## In4AlP5 (100) surface (space group I-4m2), 6.1 Å slab
HSEsol results
remark: doubtful: it includes the strain energy of another functional's geometry
surface energy γ: 0.9 J m-2

## CsBC2F8 (010) surface (space group P2_1/m), 7.5 Å slab
PBEsol results
surface energy γ: 0.1 J m-2

## ZnSnPSb (space group Cc), (010) surface, 12.7 Å film
r2SCAN results
surface energy γ: 0.6 J m-2

## CsI2Br (space group Pnma), (001) surface, 14.5 Å film
PBEsol results
surface energy γ: 0.1 J m-2

## HfRuSb (110) surface (space group F-43m), 8.8 Å slab
HSE06 results
remark: doubtful: it includes the strain energy of another functional's geometry
surface energy γ: 1.5 J m-2

## Ga-III (110) surface (space group I4/mmm), 14.0 Å slab
r2SCAN results
surface energy γ: 0.6 J m-2
experiment: Ga (Cmce): mean surface energy 0.77 J/m² (293 K)

## SrRhCoSi2 (100) surface (space group I-4m2), 6.0 Å slab
HISS results
remark: doubtful: it includes the strain energy of another functional's geometry
surface energy γ: 1.7 J m-2

## AgF (10-10) surface (space group P6_3/mmc), 5.3 Å slab
HSE12 results
remark: doubtful: it includes the strain energy of another functional's geometry
surface energy γ: 0.3 J m-2

## Mg2Cd3S5 (11-20) surface (space group R-3m), 5.6 Å slab
HISS results
remark: doubtful: it includes the strain energy of another functional's geometry
surface energy γ: 1.0 J m-2

## Cd4HgSe2Te3 (010) surface (space group R3m), 4.5 Å slab
r2SCAN results
surface energy γ: 0.2 J m-2

## CrMnAl2 (110) surface (space group P4mm), 6.1 Å slab
vdW-DF results
remark: doubtful: it includes the strain energy of another functional's geometry
surface energy γ: 1.6 J m-2

## ThPd2Ge2 (space group I4/mmm), (100) surface, 4.3 Å film
PBEsol results
surface energy γ: 1.5 J m-2

## Co2Ni3 (110) surface (space group I4/mmm), 3.4 Å slab
EAM (force field) results
surface energy γ: 2.9 J m-2

## Ca2PN3 (001) surface (space group Cmce), 5.6 Å slab
r2SCAN results
surface energy γ: 1.3 J m-2

## HfTa6Mo2 (100) surface (space group C2/m), 9.8 Å slab
PET-OMAD-S (machine-learned potential) results
surface energy γ: 3.1 J m-2

## ZrIn2Ga (100) surface (space group I4/mmm), 8.2 Å slab
PBEsol results
surface energy γ: 1.4 J m-2